tetragonal La2 Mn2 O3 Te2 in I4/mmm, -0.8% biaxial strain parallel to (100) | TPSS | largest spin moment on one atom: 4.138 μB
tetragonal F2 Fe1 O2 Sr2 in I4/mmm | HSE03 | net moment: 0.57 μB/atom
trigonal Bi2 Cl2 S1 Te1 in P3m1, +2% [0001] uniaxial strain, lateral dimensions fixed | HSE06+D3 | calculated band gap: 1.64 eV
cubic Ca2 Cu1 Ga1 in Fm-3m | WC | calculated band gap: 0.00 eV
rhombohedral In4 S1 Sb4 Zn1 in R3m | PET-OMat-S (machine-learned potential) (remark: without LO-TO splitting) | top optical phonon: 274 cm-1
D022 VAl3 in I4/mmm | PET-OMat-S (machine-learned potential) (remark: without LO-TO splitting) | top optical phonon: 384 cm-1
tetragonal Cd3 Zr2 in P4/nmm | MACE-MPA-0 (machine-learned potential) | shear modulus (Hill average): 28.57 GPa | Young's modulus (Hill average): 74.91 GPa | elastic constant C11: 106.1 GPa | elastic constant C12: 41.58 GPa | elastic constant C13: 54.40 GPa | elastic constant C33: 82.45 GPa
cubic Au6 In1 Sn1 in Fm-3m | WC | density of states within about 0.2 eV of the Fermi level: 0.333 states/eV per atom
MnGe4S2Se3 in R3m | PET-OMat-S (machine-learned potential) (remark: not the ground state) | lowest optical phonon at the zone centre (negative if imaginary): 28.72 cm⁻¹
trigonal SiP (silicon phosphide) in P-3m1, +1% biaxial strain parallel to (0001) | r²SCAN+D3(BJ) | strain normal to the (0001) plane: -0.909 %
Mg2AgInSe4 in I-42m, +1.5% biaxial strain in the (100) plane, other dimensions held | HSE06 (remark: without LO-TO splitting) | top optical phonon: 267 cm-1
orthorhombic C3 Ge1 Nb3 Sn1 in Pmm2 | LDA | calculated band gap: 0.00 eV
rhombohedral As1 La2 Se1 in R-3m | GGA-PBEsol | phonon-limited resistivity at 300 K: 17.9 μΩ cm
orthorhombic Ni2 Si2 Ta1 in Fmmm | MS0 | volume: 12.5 Å³/atom
orthorhombic Hf2 Sn1 in Cmmm, +2% (100) biaxial strain, out-of-plane dimension fixed | r²SCAN-L | density of states within about 0.2 eV of the Fermi level: 0.725 states/eV per atom
orthorhombic Ga1 N1 O2 Zn2 in Cmc21 | MACE-MPA-0 (machine-learned potential) | volume: 12.2 Å³/atom